At the PET-OMAD-S (machine-learned potential) level, a (10-10) slab of Mg6La2Ge3 [#189] (14.2 Å slab) shows a surface energy of 0.78 J/m².

According to r²SCAN+SOC, a (100) slab of Mg3S2Se [#71] (5.6 Å slab) (remark: doubtful: it includes the strain energy of another functional's geometry) has a surface energy of 1.09 J/m².

According to DFT-HSE06, a (110) slab of RhNi2Al3 [#123] (12.3 Å slab) (remark: doubtful: it includes the strain energy of another functional's geometry) has a surface energy of 1.85 J/m².

According to DFT-PBEsol, a (001) slab of NiVO4 [#12] (12.0 Å slab) (remark: doubtful) has a surface energy of 0.48 J/m².

At the DFT-r2SCAN level, a (110) slab of Sc3AuAl2 [#123] (12.0 Å slab) shows a surface energy of 1.35 J/m².

At the DFT-HSE06 level, a (010) slab of MnPt2Zn8 [#71] (7.0 Å slab) (remark: not the ground state; doubtful: it includes the strain energy of another functional's geometry) shows a surface energy of 0.79 J/m².

According to HSE12+SOC, a (11-20) slab of Nb3VN4 [#156] (7.8 Å slab) (remark: doubtful: it includes the strain energy of another functional's geometry) has a surface energy of 1.26 J/m².

At the DFT-HSE06 level, a (010) slab of LaAuIn [#62] (9.6 Å slab) (remark: doubtful: it includes the strain energy of another functional's geometry) shows a surface energy of 0.94 J/m².

According to DFT-r2SCAN, a (100) slab of BaSr2O3 [#71] (9.2 Å slab) has a surface energy of 1.17 J/m².

According to DFT (LDA), a (110) slab of V2MoCr [#225] (6.3 Å slab) (remark: doubtful: it includes the strain energy of another functional's geometry) has a surface energy of 3.30 J/m².

According to PET-OMAD-S (machine-learned potential), a (0001) slab of ScPd2In2 [#164] (10.9 Å slab) has a surface energy of 1.09 J/m².

At the r²SCAN+SOC level, the (100) surface of Zr2TiGe2 [P4/mbm] (10.4 Å film) shows a surface energy of 2.28 J/m².

According to DFT-HSE06, a (110) slab of ordered Zr0.75Ti0.25Rh [#123] (8.8 Å slab) (remark: doubtful: it includes the strain energy of another functional's geometry) has a surface energy of 1.57 J/m².

According to HISS, a (100) slab of Rb2CuAuCl2Br4 [#139] (11.1 Å slab) (remark: doubtful: it includes the strain energy of another functional's geometry) has a surface energy of 0.10 J/m².

At the r²SCAN+rVV10 level, a (010) slab of sodium nickelate [#59] (11.3 Å slab) shows a surface energy of 0.42 J/m².

According to DFT-PBEsol, a (100) slab of Zr2AuAg [#139] (6.3 Å slab) has a surface energy of 1.60 J/m².